DFT results

crystal  space group  case  functional  result
Lu5CSe4  I4/m, no. 87  -  DFT (PBEsol)  Debye temperature ΘD from the average sound velocity 278.6 K
RbBr3  R-3m, no. 166  on the lattice of KBr3  WC  elastic modulus C11 14.45 GPa; elastic modulus C12 20.91 GPa; elastic modulus C13 19.68 GPa; elastic modulus C33 28.44 GPa; elastic modulus C44 -2.15 GPa